Within r²SCAN, against HSE06's band edges, a Si substitutional on P in SrCaPI (#160) is found to have a donor ionization energy of 1.51 eV, a Si acceptor binding energy measured from the VBM of 1.43 eV and a deepest defect transition level, from the nearer of the VBM and CBM of 0.94 eV.
Within r²SCAN+rVV10, against HSE06's band edges, a H interstitial defect in Mg2RuCl6 (#12) is found to have a donor ionization energy of 2.73 eV, an acceptor level position above Ev of 2.04 eV, a deepest defect transition level, from the nearer of the VBM and CBM of 1.60 eV and a H⁺ interstitial formation energy at the valence band edge of 1.02 eV.
A missing S atom in Be4Al6O12S (#217) was studied in r²SCAN, against HSE06's band edges, where its donor ionization energy equals 0.66 eV and its deepest defect transition level, from the nearer of the VBM and CBM equals 1.17 eV.
A Cu interstitial defect in SrB2O3F2 (#157) was studied in r²SCAN, against HSE06's band edges, where its donor ionization energy equals 2.33 eV, its acceptor level position above Ev equals 6.93 eV and its deepest defect transition level, from the nearer of the VBM and CBM equals 2.33 eV.
Within r²SCAN+rVV10, against HSE06's band edges, a Cs substitutional on Ba in Ba2MgH6 (#166) is found to have a donor ionization energy of 2.19 eV, an acceptor level position above Ev of 1.71 eV and a deepest defect transition level, from the nearer of the VBM and CBM of 1.71 eV.
Within r²SCAN, against HSE06's band edges, a B substitutional on Si in chalcopyrite ZnSiN2 is found to have a donor ionization energy of 3.77 eV, a B acceptor transition level relative to the VBM of 1.10 eV and a deepest defect transition level, from the nearer of the VBM and CBM of 1.10 eV.
Within r²SCAN, against HSE06's band edges, a H interstitial defect in RbK2Tl2In2I7 (#139) is found to have a donor ionization energy of 1.38 eV, a deepest defect transition level, from the nearer of the VBM and CBM of 1.14 eV and an acceptor level position above Ev of 1.14 eV.
Within a hydrogen-like model (on r²SCAN's band mass), interstitial H in YScN2 (R-3m) (remark: a hydrogen-like estimate) is found to have a donor ionization energy of 0.00 eV and a deepest defect transition level, from the nearer of the VBM and CBM of 0.00 eV.
Within r²SCAN, against HSE06's band edges, a H interstitial defect in Nowotny–Juza LiMgAs is found to have a donor ionization energy of 0.81 eV, an acceptor level position above Ev of 1.13 eV, a deepest defect transition level, from the nearer of the VBM and CBM of 0.81 eV and a H⁺ interstitial formation energy at the valence band edge of 0.95 eV.
Within a hydrogen-like model (on r²SCAN's band mass), a H interstitial defect in ScIn3O6 (#148) (remark: a hydrogen-like estimate) is found to have a donor ionization energy of 0.02 eV and a deepest defect transition level, from the nearer of the VBM and CBM of 0.02 eV.
Within r²SCAN, against HSE06's band edges, interstitial F in CaGeO3 perovskite (Pnma) is found to have a donor ionization energy of 1.25 eV, an acceptor level position above Ev of 2.63 eV and a deepest defect transition level, from the nearer of the VBM and CBM of 1.25 eV.
Within r²SCAN+rVV10, against HSE06's band edges, O vacancy in Ba2PtHfO6 (Fm-3m) is found to have a donor ionization energy of 2.33 eV and a deepest defect transition level, from the nearer of the VBM and CBM of 1.17 eV.
Within r²SCAN, against HSE06's band edges, a Li interstitial defect in HfB2O5 (#14) is found to have a donor ionization energy of 0.93 eV and a deepest defect transition level, from the nearer of the VBM and CBM of 0.93 eV.
A Ge substitutional on As in As3S4Cl (#31) was studied in r²SCAN+rVV10, against HSE06's band edges, where its donor ionization energy equals 1.88 eV, its acceptor level position above Ev equals 1.51 eV and its deepest defect transition level, from the nearer of the VBM and CBM equals 1.51 eV.
A H interstitial defect in AgZnGaTe3 (#20) was studied in r²SCAN+rVV10, against HSE06's band edges, where its donor ionization energy equals 0.72 eV, its acceptor level position above Ev equals 0.74 eV, its deepest defect transition level, from the nearer of the VBM and CBM equals 0.72 eV and its H⁺ interstitial formation energy at the valence band edge equals 1.20 eV.
Within r²SCAN, against HSE06's band edges, a N substitutional on O in Ca3Al2O6 (#139) is found to have a donor ionization energy of 3.80 eV, a depth of the deepest N level of 2.06 eV and an acceptor level position above Ev of 2.06 eV.